DFT results

Crystal, Space group, System, Theory, Calculated band-gap energy [eV]
Al2In2NPAs2, Amm2, -, PBEsol, 0.00
SrCaZnBiAs, Cmc21, -, HSE06, 0.82
K2NiF4-type Ba2SnO4, -, -, WC, 2.75
ordered Sc0.25Al0.75N, Pm, "biaxial ε∥ = +2%, (100) plane", DD-RSH-CAM, 5.06